Simulation summary

With MACE-MPA-0 (machine-learned potential), we obtain for Rb2CuAuC4 (Pmmm) (remark: doubtful: it relaxed to a cell whose proportions differ from the given one's by over 8%) a frequency of the lowest Γ-point optical mode (negative values denote imaginary frequencies) of 35.22 cm^-1.